DFT results

Task: estimate the DFT (r2SCAN) result for the (10-11) surface of IrRhPd (space group P-3m1) (9.2 Å film).
Answer: calculated band gap 0.00 eV

Q: What does hybrid DFT (HSE06) give for a (110) slab of Fe6CoPt2Ni intermetallic (space group P4mm) (7.7 Å film)?
A: The calculated band gap is 0.00 eV.

Q: What does rev-vdW-DF2 give for a sheet of W2S3Se (space group P21/m) (2 layers)?
A: The calculated band gap is 1.27 eV.

Task: estimate the HISS+SOC result for lithium orthoniobate (100) (space group I4/mmm) (8.2 Å film).
Answer: calculated band gap 5.21 eV

Task: estimate the HSEsol result for a (010) slab of calcium gold tin nitride (Ca4AuSnN2) (space group Amm2) (5.2 Å film).
Answer: calculated band gap 0.00 eV

Task: estimate the DFT-PBEsol result for a (100) slab of SrMg2In6 intermetallic (space group Immm) (6.7 Å film).
Answer: calculated band gap 0.00 eV

Task: estimate the HISS result for Sc4IrCu2Al intermetallic (space group R-3m).
Answer: calculated band gap 0.00 eV

Q: What does DFT (r2SCAN) give for a (11-20) slab of calcium gold phosphide (CaAuP) (space group P63/mmc) (8.5 Å film)?
A: The calculated band gap is 1.10 eV.

Task: estimate the hybrid DFT (HSE06) result for alpha-cristobalite germania.
Answer: calculated band gap 5.50 eV
Experiment gives GeO2 (rutile, P42/mnm) a band gap of 4.6 eV.

Task: estimate the HSE06+D3 result for a sheet of NaH3O2 (space group Pbca) (2 layers) (remark: doubtful: two programs disagree under rVV10).
Answer: calculated band gap 5.73 eV

Q: What does hybrid DFT (HSE06) give for the (010) surface of La3Mn2N5 (space group Immm) (3.7 Å film) (remark: not the ground state; doubtful)?
A: The calculated band gap is 0.68 eV.

Task: estimate the HISS result for a film with its surfaces parallel to the (110) planes of TiPt intermetallic (about 8 Å thick, with Au for the outermost Pt).
Answer: calculated band gap 0.00 eV